{"compound": "C2NVW2", "space_group": "Amm2", "method": "HISS", "volume [Å³ per atom]": 10}